Simulation summary

We ran rev-vdW-DF2//r2SCAN+rVV10 on the reaction [C2H3O2]* + Ru(dmbd)(CO)3 → [C2H3O2]Ru(dmbd)(CO)2* + CO (Ru(dmbd)(CO)3 = tricarbonyl(2,3-dimethylbutadiene)ruthenium) at a full inhibitor layer of acetic acid (bound by AcOH → C2H3O2* + ½ H2; 6.7 per nm²) on bare Cu(111) (1.48 nm² cell) (remark: not checked against measurements) and found that its reaction energy (from the separated reactants to the adsorbed products) is 1.17 eV and its reaction energy (from the separated reactants to the separated products) is 1.29 eV.